Simulation summary

Within r²SCAN+D3, non-crystalline Ga₁₅Ge₃₃As₅S₄₇ (at.%) (remark: a learned potential made the glass) is found to have a calculated band gap E_g excluding band-tail states of 1.70 eV.
Within r²SCAN+D3, non-crystalline Ge₁₆Te₄₀.₃Se₄₃.₇ (at.%) (remark: a learned potential made the glass) is found to have a calculated band gap E_g excluding band-tail states of 1.23 eV.
Within hybrid DFT (HSE06), non-crystalline Ge₁₉As₃₁S₅₀ (at.%) (remark: a learned potential made the glass) is found to have a calculated band gap E_g excluding band-tail states of 2.46 eV.
Within hybrid DFT (HSE06), non-crystalline Ga₁₄Ge₄₀S₄₆ (at.%) (remark: a learned potential made the glass) is found to have a calculated band gap E_g excluding band-tail states of 2.11 eV.